{"compound": "rhombohedral ordered Zr0.8Ti0.2N", "space_group": "R-3m, no. 166", "system": "S on the N site (S_N) (site 2 of 3), x_S = 6.67%", "method": "TPSS", "density of states N(E) averaged over approximately EF ± 0.4 eV [states/eV per atom]": 0.370}
{"compound": "tetragonal BaCaNb2O6", "space_group": "P4mm, no. 99", "method": "r2SCAN meta-GGA", "density of states N(E) averaged over approximately EF ± 0.4 eV [states/eV per atom]": 0.257}
{"compound": "cubic MoNiSi", "space_group": "F-43m, no. 216", "system": "Co on the Ni site (Co_Ni), x_Co = 25%", "method": "r2SCAN meta-GGA", "density of states N(E) averaged over approximately EF ± 0.4 eV [states/eV per atom]": 0.660, "spin polarization around the Fermi energy [%]": 58.05, "net spin magnetization integrated over the cell [μB]": 6.746, "maximum site-projected spin moment [μB]": 1.113}
{"compound": "TaSiC2", "space_group": "R3m", "system": "neutral C vacancy (next to 3 Si and 1 Ta), 28-atom cell", "method": "DFT (PBE)", "remark": "doubtful: the average over energy may be far from the value at the Fermi level itself, and can even change the other way", "density of states N(E) averaged over approximately EF ± 0.4 eV [states/eV per atom]": 0.358}